{"compound": "amorphous SiO2 after drying, with 1.4 free OH/nm² and exposed, strained Si centers", "system": "C atom (in C5H5; bonded to H and 2 C; one of 4 alike) of reacted MgCp2 (split into C5H5Mg (on O) and C5H5 (on Si)), 0.69 nm⁻² coverage", "method": "PBEsol ΔSCF on r2SCAN+rVV10 geometries", "remark": "not checked against measurements; one small patch, and a learned potential made the glass; the surface is metastable, as it has a lower form; other products may be lower", "carbon 1s core-electron binding energy shift (ΔCEBE) relative to the C site bonded to H, 2 C and Mg in a free magnesocene molecule [eV]": 0.04}